According to HSE06, Hf4ZrSnN8 in Amm2 (remark: doubtful: the cell and its end members may not have kept one structure) has an energy of mixing ΔE_mix (reference states: Hf2ZrN4 and Hf2SnN4, both in space group Cmcm) of -7.323 meV/atom.